When a Ge atom (bonded to 3 O at 1.88 to 1.92 Å; 1.6 Å from the defect's centre; 5.1 Å into the amorphous GeO2 from the interface) at an O vacancy (charge 0; 4.9 Å into the amorphous GeO2 from the interface) in a stack of (001)Ge/GeO2 structure is calculated with HSE06 (remark: one small model of the interface; atoms move off their sites), the ground-state intrinsic atomic orbital charge q_IAO of Ge is 0.82 e. We ran HSE06 on Mo incorporated on the Al sublattice in ordered In0.25Al0.75As (P-43m, no. 215) (an ordered alloy) (remark: less sure for a partly filled d or f shell) and found that its (1+/0) charge transition level above the VBM is 0.90 eV and its (1+/0) charge transition level below the CBM is 1.25 eV.